Calculated properties

W(110) (clean surface), reaction [S]* + SiH3(NiPr2) → NiPr2* + [S]SiH3 (SiH3(NiPr2) = (diisopropylamino)silane) at a full inhibitor layer of butanethiol (bound by BuSH → C4H9* + S* + ½ H2; 2.7 per nm²), surface cell area 1.48 nm²
functional: r²SCAN+rVV10
remark: not checked against measurements; from a constrained structure, not a true saddle
transition-state energy (relative to the separated reactants): 3.14 eV
activation barrier (from the adsorbed state): 4.55 eV

amorphous Si3N4 with 4.3 NH2 and 4.3 NH per nm², reaction [CH3O3S]* + HfCp(NMe2)3 → NMe2* + [CH3O3S]Hf(C5H5)(NMe2)2 (HfCp(NMe2)3 = (cyclopentadienyl)tris(dimethylamido)hafnium) at a full inhibitor layer of methanesulfonic acid (bound by MeSO3H + NH2* → CH3SO3* + NH3; 3.4 per nm²), less one molecule per cell,, 1.16 nm² cell
functional: HSE06-D3(BJ)//r²SCAN+rVV10
remark: not checked against measurements; a higher saddle may lie on the way; an unconfirmed saddle; its edge-sharing tetrahedra may be unusually reactive; one patch of a glass that a learned potential made; the slab has a lower form
transition-state energy (relative to the separated reactants): 2.27 eV
activation barrier (from the adsorbed state): 3.36 eV

Ru(0001) (clean surface), reaction Ru(tmm)(CO)3 → C7H5O3Ru* + H* (by C-H scission; Ru(tmm)(CO)3 = tricarbonyl(trimethylenemethane)ruthenium) at a full inhibitor layer of hexanethiol (bound by HexSH → C6H13S* + ½ H2; 5.7 per nm²), surface cell area 1.57 nm²
functional: rev-vdW-DF2//r²SCAN+rVV10
remark: not checked against measurements; from a constrained structure, not a true saddle; the inhibitors move aside, over an unknown barrier
transition-state energy (relative to the separated reactants): 3.97 eV
activation barrier (from the adsorbed state): 4.22 eV
shift of the transition-state energy by the inhibitor (inhibited less uninhibited surface, each at its best site): 7.00 eV

amorphous Al2O3 with 7.2 OH per nm², reaction [C2H3O2]* + MoF6 → F* + [C2H3O2]MoF5* at a full inhibitor layer of acetic acid (bound by AcOH + OH* → C2H3O2* + H2O; 5.4 per nm²), less one molecule per cell,, 1.11 nm² cell
functional: r²SCAN+rVV10
remark: not checked against measurements; from a constrained structure, not a true saddle; one patch of a glass that a learned potential made; the reference layer relaxed to a lower form; the slab has a lower form
transition-state energy (relative to the separated reactants): 0.25 eV
activation barrier (from the adsorbed state): 0.82 eV

amorphous SiO2 with 4.1 OH per nm², reaction O-[C5H15N2Si]* + Ru(EtCp)2 → O-Ru(EtCp)* + [C5H15N2Si]EtCp (Ru(EtCp)2 = bis(ethylcyclopentadienyl)ruthenium) at a full inhibitor layer of tris(dimethylamino)(methyl)silane (bound by SiMe(NMe2)3 + H* → SiC5H15N2* + C2H7N; 1.4 per nm²), 1.45 nm² cell
functional: HSE06-D3(BJ)//r²SCAN+rVV10
remark: not checked against measurements; from a constrained structure, not a true saddle; one patch of a glass that a learned potential made; the slab has a lower form
transition-state energy (relative to the separated reactants): 4.18 eV
activation barrier (from the adsorbed state): 5.14 eV

O-covered TiN(111) (1 ML O in the sites the next N layer would occupy), 1/3 of the O carrying H, reaction O-H* + HfCl4 → O-HfCl3* + HCl at a full inhibitor layer of trimethoxy(propyl)silane (bound by Si(nPr)(OMe)3 + H* → SiC5H13O2* + CH4O; 1.8 per nm²), less one molecule per cell,, surface cell area 1.62 nm²
functional: r²SCAN+rVV10
remark: not checked against measurements
transition-state energy (relative to the separated reactants): -0.93 eV
activation barrier (from the adsorbed state): 0.64 eV
shift of the transition-state energy by the inhibitor (inhibited less uninhibited surface, each at its best site): 0.16 eV
reaction energy (from the separated reactants to the adsorbed products): -1.76 eV
reaction energy (from the separated reactants to the separated products): -1.37 eV

amorphous HfO2 surface with an OH density of 6.7 nm⁻², reaction O-H* + HfCl4 → O-HfCl3* + HCl at a full inhibitor layer of butylphosphonic acid (bound by BuPO3H2 + OH* → PC4H10O3* + H2O; 3.3 per nm²), surface cell area 1.19 nm²
functional: r²SCAN+rVV10
remark: not checked against measurements; one patch of a glass that a learned potential made; the top may be a constrained point on the way into the layer
transition-state energy (relative to the separated reactants): -0.32 eV
activation barrier (from the adsorbed state): 0.98 eV
shift of the transition-state energy by the inhibitor (inhibited less uninhibited surface, each at its best site): 1.32 eV

hydroxylated m-ZrO2(-111) with 4.5 × 10¹⁴ bridging OH/cm², reaction O-H* + Ru(EtCp)2 → O-Ru(EtCp)* + EtCpH (Ru(EtCp)2 = bis(ethylcyclopentadienyl)ruthenium) at a full inhibitor layer of butylphosphonic acid (bound by BuPO3H2 + OH* → PC4H10O3* + H2O; 4.5 per nm²), less one molecule per cell,, surface cell area 1.33 nm²
functional: ωB97M-V//r²SCAN+rVV10
remark: not checked against measurements; from a constrained structure, not a true saddle; the reference layer relaxed to a lower form
transition-state energy (relative to the separated reactants): 4.50 eV
activation barrier (from the adsorbed state): 5.62 eV
shift of the transition-state energy by the inhibitor (inhibited less uninhibited surface, each at its best site): 3.49 eV

Mo(110) (clean surface), reaction Ru(tmm)(CO)3 → C7H5O3Ru* + H* (by C-H scission; Ru(tmm)(CO)3 = tricarbonyl(trimethylenemethane)ruthenium) at a full inhibitor layer of 3-hexyne (bound by hexyne → C6H9* + ½ H2; 3.3 per nm²), less one molecule per cell,, surface cell area 1.54 nm²
functional: optB88-vdW//r²SCAN+rVV10
remark: not checked against measurements; an unconfirmed saddle
transition-state energy (relative to the separated reactants): -0.08 eV
activation barrier (from the adsorbed state): 1.15 eV
shift of the transition-state energy by the inhibitor (inhibited less uninhibited surface, each at its best site): 4.20 eV